Computed values

Crystal & Case & Method & Result \\
\hline
Ru(0001), with a quarter layer of O in hcp hollows (2×2) & recoil ejection of O from the surface, 13.49 eV recoil of the topmost O atom (3 O-Ru bonds to the surface) at 50° to the outward normal, random open azimuth, 1.01 nm² supercell, 0 K, one trajectory & r²SCAN molecular dynamics & force pulling the O atom back toward the surface at 6.48 fs 3.59 eV/Å; force pulling the O atom back toward the surface at 14.29 fs 3.72 eV/Å; force pulling the O atom back toward the surface at 25.42 fs 1.79 eV/Å; force pulling the O atom back toward the surface at 41.81 fs 0.42 eV/Å; force pulling the O atom back toward the surface at 60.58 fs 0.09 eV/Å \\
initially bare cubic TaN(100), then modified (added O: 7.8 per nm²) & recoil ejection of O from the surface, kick along the outward normal to the O atom, which has 2 O-Ta bonds to the surface and is outermost, 0.77 nm² cell at 0 K, one trajectory after a recoil of 11.1 eV & r²SCAN molecular dynamics & force pulling the O atom back toward the surface at 4.75 fs 4.57 eV/Å; force pulling the O atom back toward the surface at 10.06 fs 5.74 eV/Å; force pulling the O atom back toward the surface at 15.41 fs 4.44 eV/Å; force pulling the O atom back toward the surface at 23.36 fs 2.05 eV/Å; force pulling the O atom back toward the surface at 32.78 fs 1.22 eV/Å; force pulling the O atom back toward the surface at 43.34 fs 0.71 eV/Å \\